DFT results

## ordered Na<sub>2</sub>CaGeI<sub>0.5</sub>Cl<sub>5.5</sub> (P1), far configuration
HSE06 results
calculated width of the largest electronic gap close to E<sub>F</sub>: 4.324 eV
calculated gap between the highest occupied and lowest unoccupied levels: 4.324 eV
pair interaction energy (negative = attractive): 0.134 eV

## Cu<sub>2</sub>NiO<sub>3</sub> (Pmmn), (1 0 0) surface, 7.9 Å thick film
PBEsol results
remark: not the ground state; doubtful
magnetic moment: 0.1 μB per atom

## ZrRhCuIn, slab model of the (110) surface, around 9 Å in thickness
vdW-DF3-opt2 results
work function: 4.2 eV

## InAl3AsSb3 (Pm)
MGGAC results
calculated width of the largest electronic gap close to E<sub>F</sub>: 1.223 eV
calculated gap between the highest occupied and lowest unoccupied levels: 1.223 eV

## TaRu<sub>3</sub>Ge<sub>2</sub> (P4/mmm)
PET-OMAD-S (machine-learned potential) results
formation enthalpy: -0.3 eV atom⁻¹

## NbRh<sub>7</sub> (Fm-3m), C<sub>i</sub><sup>0</sup> center, 32-atom host supercell
HLE17 results
N(E) within ~0.4 eV of E<sub>F</sub>: 1.177 states/eV per atom

## HfPt<sub>7</sub> (Fmmm)
vdW-DF2 results
N(E) within ~0.4 eV of E<sub>F</sub>: 0.824 states/eV per atom

## BaCuPS<sub>4</sub> (I-4), (1 0 0) surface, 13.5 Å thick film
r2SCAN results
ionisation energy: 5.0 eV